Computed values

1. gaseous PH(iPr), name: hydrido(isopropyl)phosphorus: binary-encounter-Bethe (BEB) theory on G0W0 levels//ωB97X-D3(BJ) (remark: not checked against measurements) σ<sub>ion</sub> (total, electron impact, 10 eV) 0.161 Å², σ<sub>ion</sub> (total, electron impact, 12 eV) 0.722 Å², σ<sub>ion</sub> (total, electron impact, 15 eV) 2.20 Å², σ<sub>ion</sub> (total, electron impact, 20 eV) 5.28 Å², σ<sub>ion</sub> (total, electron impact, 30 eV) 9.59 Å², σ<sub>ion</sub> (total, electron impact, 50 eV) 12.7 Å²
2. gaseous CoCl(NH2), name: amidochlorocobalt: binary-encounter-Bethe (BEB) theory on Hartree-Fock orbitals with an ωB97M-V threshold (remark: not checked against measurements) σ<sub>ion</sub> (total, electron impact, 10 eV) 0.0390 Å², σ<sub>ion</sub> (total, electron impact, 12 eV) 0.363 Å²
3. gaseous YH(OEt)2, name: diethoxohydridoyttrium: binary-encounter-Bethe (BEB) theory on G0W0 levels//ωB97X-D3(BJ) (remark: not checked against measurements) σ<sub>ion</sub> (total, electron impact, 10 eV) 0.275 Å², σ<sub>ion</sub> (total, electron impact, 12 eV) 1.41 Å², σ<sub>ion</sub> (total, electron impact, 15 eV) 3.62 Å², σ<sub>ion</sub> (total, electron impact, 20 eV) 8.12 Å², σ<sub>ion</sub> (total, electron impact, 30 eV) 14.4 Å², σ<sub>ion</sub> (total, electron impact, 50 eV) 19.6 Å²
4. gaseous RhCl(CO)2, name: dicarbonylchlororhodium: binary-encounter-Bethe (BEB) theory on G0W0 levels//ωB97X-D3(BJ) (remark: not checked against measurements) σ<sub>ion</sub> (total, electron impact, 10 eV) 0.0756 Å², σ<sub>ion</sub> (total, electron impact, 12 eV) 0.809 Å², σ<sub>ion</sub> (total, electron impact, 15 eV) 2.54 Å², σ<sub>ion</sub> (total, electron impact, 20 eV) 5.40 Å², σ<sub>ion</sub> (total, electron impact, 30 eV) 9.97 Å², σ<sub>ion</sub> (total, electron impact, 50 eV) 13.9 Å²
5. gaseous Ta(NtBu)Br2, name: dibromo(tert-butylimido)tantalum: binary-encounter-Bethe (BEB) theory on G0W0 levels//ωB97X-D3(BJ) (remark: not checked against measurements) σ<sub>ion</sub> (total, electron impact, 10 eV) 0.282 Å², σ<sub>ion</sub> (total, electron impact, 12 eV) 1.44 Å², σ<sub>ion</sub> (total, electron impact, 15 eV) 5.22 Å², σ<sub>ion</sub> (total, electron impact, 20 eV) 11.8 Å², σ<sub>ion</sub> (total, electron impact, 30 eV) 20.3 Å², σ<sub>ion</sub> (total, electron impact, 50 eV) 26.4 Å²
6. gaseous ZnEt(NH2), name: amido(ethyl)zinc: binary-encounter-Bethe (BEB) theory on G0W0 levels//ωB97X-D3(BJ) (remark: not checked against measurements) σ<sub>ion</sub> (total, electron impact, 10 eV) 0.148 Å², σ<sub>ion</sub> (total, electron impact, 12 eV) 0.686 Å², σ<sub>ion</sub> (total, electron impact, 15 eV) 1.90 Å², σ<sub>ion</sub> (total, electron impact, 20 eV) 4.34 Å², σ<sub>ion</sub> (total, electron impact, 30 eV) 7.93 Å², σ<sub>ion</sub> (total, electron impact, 50 eV) 11.0 Å²
7. gaseous CoCl, name: cobalt monochloride: binary-encounter-Bethe (BEB) theory on G0W0 levels//ωB97X-D3(BJ) (remark: not checked against measurements) σ<sub>ion</sub> (total, electron impact, 10 eV) 0.130 Å², σ<sub>ion</sub> (total, electron impact, 12 eV) 0.616 Å², σ<sub>ion</sub> (total, electron impact, 15 eV) 1.67 Å², σ<sub>ion</sub> (total, electron impact, 20 eV) 3.13 Å², σ<sub>ion</sub> (total, electron impact, 30 eV) 5.09 Å², σ<sub>ion</sub> (total, electron impact, 50 eV) 6.88 Å²
8. gaseous SiH2(OtBu), name: (tert-butoxo)dihydridosilicon: binary-encounter-Bethe (BEB) theory on G0W0 levels//ωB97X-D3(BJ) (remark: not checked against measurements) σ<sub>ion</sub> (total, electron impact, 10 eV) 0.280 Å², σ<sub>ion</sub> (total, electron impact, 12 eV) 0.690 Å², σ<sub>ion</sub> (total, electron impact, 15 eV) 2.25 Å², σ<sub>ion</sub> (total, electron impact, 20 eV) 6.15 Å², σ<sub>ion</sub> (total, electron impact, 30 eV) 11.8 Å², σ<sub>ion</sub> (total, electron impact, 50 eV) 16.3 Å²
9. gaseous SbF, name: antimony monofluoride: binary-encounter-Bethe (BEB) theory on G0W0 levels//ωB97X-D3(BJ) (remark: not checked against measurements) σ<sub>ion</sub> (total, electron impact, 10 eV) 0.271 Å², σ<sub>ion</sub> (total, electron impact, 12 eV) 0.762 Å², σ<sub>ion</sub> (total, electron impact, 15 eV) 1.46 Å², σ<sub>ion</sub> (total, electron impact, 20 eV) 2.72 Å², σ<sub>ion</sub> (total, electron impact, 30 eV) 4.33 Å², σ<sub>ion</sub> (total, electron impact, 50 eV) 5.45 Å²
10. gaseous InCl(NEtMe), name: chloro(ethylmethylamido)indium: binary-encounter-Bethe (BEB) theory on G0W0 levels//ωB97X-D3(BJ) (remark: not checked against measurements) σ<sub>ion</sub> (total, electron impact, 10 eV) 0.345 Å², σ<sub>ion</sub> (total, electron impact, 12 eV) 1.56 Å², σ<sub>ion</sub> (total, electron impact, 15 eV) 3.91 Å², σ<sub>ion</sub> (total, electron impact, 20 eV) 8.16 Å², σ<sub>ion</sub> (total, electron impact, 30 eV) 14.1 Å², σ<sub>ion</sub> (total, electron impact, 50 eV) 18.9 Å²
11. gaseous SiH(SiH3)2, name: hydridobis(silyl)silicon: binary-encounter-Bethe (BEB) theory on G0W0 levels//ωB97X-D3(BJ) (remark: not checked against measurements) σ<sub>ion</sub> (total, electron impact, 10 eV) 0.311 Å², σ<sub>ion</sub> (total, electron impact, 12 eV) 0.993 Å², σ<sub>ion</sub> (total, electron impact, 15 eV) 3.22 Å², σ<sub>ion</sub> (total, electron impact, 20 eV) 6.95 Å², σ<sub>ion</sub> (total, electron impact, 30 eV) 11.5 Å², σ<sub>ion</sub> (total, electron impact, 50 eV) 13.9 Å²
12. gaseous OsO, name: osmium monoxide: binary-encounter-Bethe (BEB) theory on G0W0 levels//ωB97X-D3(BJ) (remark: not checked against measurements; a ground state's spin is unsure; spin-contaminated; lacks the spin-orbit correction) σ<sub>ion</sub> (total, electron impact, 10 eV) 0.410 Å², σ<sub>ion</sub> (total, electron impact, 12 eV) 1.27 Å², σ<sub>ion</sub> (total, electron impact, 15 eV) 2.41 Å², σ<sub>ion</sub> (total, electron impact, 20 eV) 4.25 Å², σ<sub>ion</sub> (total, electron impact, 30 eV) 6.42 Å², σ<sub>ion</sub> (total, electron impact, 50 eV) 7.98 Å²
13. gaseous SnCl2(py), name: dichloro(pyridine)tin: binary-encounter-Bethe (BEB) theory on G0W0 levels//ωB97X-D3(BJ) (remark: not checked against measurements) σ<sub>ion</sub> (total, electron impact, 10 eV) 0.275 Å², σ<sub>ion</sub> (total, electron impact, 12 eV) 1.69 Å², σ<sub>ion</sub> (total, electron impact, 15 eV) 5.09 Å², σ<sub>ion</sub> (total, electron impact, 20 eV) 10.6 Å², σ<sub>ion</sub> (total, electron impact, 30 eV) 18.2 Å², σ<sub>ion</sub> (total, electron impact, 50 eV) 23.8 Å²
14. gaseous TiClBr2, name: dibromochlorotitanium: binary-encounter-Bethe (BEB) theory on G0W0 levels//ωB97X-D3(BJ) (remark: not checked against measurements) σ<sub>ion</sub> (total, electron impact, 10 eV) 0.0139 Å², σ<sub>ion</sub> (total, electron impact, 12 eV) 0.373 Å², σ<sub>ion</sub> (total, electron impact, 15 eV) 2.94 Å², σ<sub>ion</sub> (total, electron impact, 20 eV) 6.87 Å², σ<sub>ion</sub> (total, electron impact, 30 eV) 11.5 Å², σ<sub>ion</sub> (total, electron impact, 50 eV) 14.8 Å²
15. gaseous WI6, name: tungsten hexaiodide: binary-encounter-Bethe (BEB) theory on G0W0 levels//ωB97X-D3(BJ) (remark: not checked against measurements) σ<sub>ion</sub> (total, electron impact, 10 eV) 2.16 Å², σ<sub>ion</sub> (total, electron impact, 12 eV) 6.90 Å², σ<sub>ion</sub> (total, electron impact, 15 eV) 15.3 Å², σ<sub>ion</sub> (total, electron impact, 20 eV) 25.5 Å², σ<sub>ion</sub> (total, electron impact, 30 eV) 36.5 Å², σ<sub>ion</sub> (total, electron impact, 50 eV) 41.5 Å²
16. gaseous Zr(NHMe)(OMe)3, name: trimethoxo(methylamido)zirconium: binary-encounter-Bethe (BEB) theory on G0W0 levels//ωB97X-D3(BJ) (remark: not checked against measurements) σ<sub>ion</sub> (total, electron impact, 10 eV) 0.260 Å², σ<sub>ion</sub> (total, electron impact, 12 eV) 1.44 Å², σ<sub>ion</sub> (total, electron impact, 15 eV) 3.75 Å², σ<sub>ion</sub> (total, electron impact, 20 eV) 9.27 Å², σ<sub>ion</sub> (total, electron impact, 30 eV) 17.1 Å², σ<sub>ion</sub> (total, electron impact, 50 eV) 23.9 Å²